Calculated properties

Task: estimate the DFT (PBEsol) result for rocksalt AsPa.
Answer: formation energy -1.04 eV/atom

Q: What does DFT (PBEsol) give for ScMgHfNb2Al5 (space group R-3m)?
A: The formation energy is -0.33 eV/atom.

Q: What does r2SCAN meta-GGA give for trigonal Ce2HfN3 (space group P-3m1)?
A: The formation energy is -1.79 eV/atom.

Q: What does r2SCAN+rVV10 give for monoclinic Co2Ga4SiZn (space group P2)?
A: The formation energy is -0.17 eV/atom.

Q: What does HSE06 hybrid DFT give for orthorhombic LiO4SiTi (space group Cmcm)?
A: The formation energy is -2.87 eV/atom.

Task: estimate the r2SCAN+rVV10 result for Mg14Sb9 (space group R-3m).
Answer: formation energy -0.31 eV/atom

Q: What does HSE06 hybrid DFT give for monoclinic AgAl2NaO4 (space group Pc)?
A: The formation energy is -2.33 eV/atom.

Task: estimate the r2SCAN meta-GGA result for tetragonal As5SSc5Sr (space group P4/mmm).
Answer: formation energy -1.66 eV/atom

Task: estimate the r2SCAN meta-GGA result for PdHf8Ge4Te8 (space group R-3m).
Answer: formation energy -0.82 eV/atom

Task: estimate the HSE06 hybrid DFT result for monoclinic O4Rb4Ti (space group C2/c).
Answer: formation energy -2.06 eV/atom

Task: estimate the HSEsol result for rhombohedral In32S32SeSn7 (space group R3).
Answer: formation energy -0.58 eV/atom

Q: What does r2SCAN+rVV10 give for Ba7Ga2Bi (space group Cmc21)?
A: The formation energy is -0.47 eV/atom.

Task: estimate the r2SCAN+rVV10 result for hexagonal Cd (space group P6_3/mmc).
Answer: formation energy 0.01 eV/atom
Experiment gives Cd (α) a formation enthalpy of -0.14 kcal/mol (298 K, relative to gamma Cd).

Q: What does r2SCAN+rVV10 give for triclinic AgAlB4Cd4F28 (space group P-1)?
A: The formation energy is -2.63 eV/atom.

Q: What does r2SCAN meta-GGA give for HgTiO3 (space group C2/m)?
A: The formation energy is -2.14 eV/atom.

Task: estimate the r2SCAN meta-GGA result for monoclinic La2S10ScZr4 (space group C2/m).
Answer: formation energy -2.10 eV/atom

Q: What does r2SCAN meta-GGA give for orthorhombic BeMnSiV5 (space group Pmm2)?
A: The formation energy is -0.25 eV/atom.

Q: What does r2SCAN meta-GGA give for orthorhombic Ge2MoNbSb2 (space group Pmma)?
A: The formation energy is -0.17 eV/atom.

Task: estimate the r2SCAN meta-GGA result for trigonal Mg3N4Sc2 (space group P-3m1).
Answer: formation energy -1.22 eV/atom

Q: What does HSE06+D3 give for chalcopyrite GaSb0.5As0.5?
A: The formation energy is -0.29 eV/atom.

Task: estimate the r2SCAN meta-GGA result for trigonal C2NSc2Ta (space group P-3m1).
Answer: formation energy -1.27 eV/atom

Q: What does r2SCAN+rVV10 give for BiSc4IrSb4I30 (space group P1)?
A: The formation energy is -0.78 eV/atom.

Q: What does r2SCAN meta-GGA give for Ti2B (space group Fm-3m)?
A: The formation energy is -0.34 eV/atom.

Q: What does r2SCAN meta-GGA give for cubic Ni4PSi7 (space group P-43m)?
A: The formation energy is -0.29 eV/atom.

Task: estimate the r2SCAN meta-GGA result for tetragonal NaNb4Se2Ta12W5 (space group P4/mmm).
Answer: formation energy -0.21 eV/atom

Task: estimate the r2SCAN meta-GGA result for VIr2N (space group R3m).
Answer: formation energy -0.58 eV/atom

Task: estimate the r2SCAN meta-GGA result for rhombohedral Ir4LaSr (space group R-3m).
Answer: formation energy -0.56 eV/atom

Q: What does r2SCAN meta-GGA give for Ni2Sn5 (space group P4/nmm)?
A: The formation energy is -0.09 eV/atom.

Q: What does r2SCAN+rVV10 give for rhombohedral As4N4Sn2Th5 (space group R-3m)?
A: The formation energy is -1.51 eV/atom.

Task: estimate the r2SCAN meta-GGA result for 211 MAX phase AlCHf2.
Answer: formation energy -0.77 eV/atom

Task: estimate the r2SCAN+rVV10 result for rhombohedral Ba2NiZn (space group R3m).
Answer: formation energy -0.08 eV/atom

Task: estimate the r2SCAN meta-GGA result for ScIr3B (space group Pm-3m).
Answer: formation energy -0.70 eV/atom